DFT results

Calculations on the Si-Si pair (Si_Hf–Si_Hf) in hafnium zirconium oxide (HfZrO4) (Pc) (polar orthorhombic phase, Hf and Zr in alternate (001) planes, charge +1, spin 1/2, about C1 symmetry, nucleus: Zr with 7 O at 2.09 to 2.29 Å, 3.7 Å from the atom with the most spin) with PBEsol on HSE06 geometries (remark: a lower, rearranged state exists; the isotropic part is numerically unsure by about 3 MHz; the isotropic part lacks core polarization) yield an isotropic component of the ⁹¹Zr hyperfine tensor of 2.34 MHz.
Calculations on the Al-H pair (Al_Zr–H_i) in m-ZrO2 (charge -1, spin 1/2, about C1 symmetry, nucleus: Zr with 7 O at 2.05 to 2.30 Å, 5.79 Å from the atom with the most spin) with r²SCAN on HSE06 geometries (remark: hardly checked against measurements for such a metal; this charge is never the stable one; much of the isotropic part may be the PAW potential's error; the isotropic part is numerically unsure by about 3 MHz; the orbital term is left out, and may be large; the isotropic part lacks core polarization; in a test radical the isotropic part was over 25% off the all-electron value) yield an isotropic component of the ⁹¹Zr hyperfine tensor of -5.03 MHz.